Calculated properties

rev-vdW-DF2 predicts that Cu(dmap) adsorbed on Al/Cu-terminated θ-CuAl2(101) (dmap: 1-dimethylamino-2-propoxide) has an adsorbate Cu–N bond length of 2.14 angstrom and a longest intra-adsorbate C-N bond length of 1.49 angstrom.